Calculated properties

Compound  System  Theory  Remark  Bader charge of As (ground state) [e]  Bader charge of As (with the core hole, counting its charge) [e]  Range of the initial-state As 3d5/2 shifts over the like atoms (highest less lowest) [eV]
bare GaAs (110) substrate  surface As atom (bonded to 3 Ga, and to Hf of the adsorbate; 0.3 Å below the adsorbate-free surface's top heavy atom; one of 2 alike) beside the adsorbed product of the step Hf(NMe2)4 → Hf(NMe2)3* + NMe2*, 0.74 nm⁻² coverage  r2SCAN on r2SCAN+rVV10 geometries  the product may have lower forms  -0.92  -0.89  0.10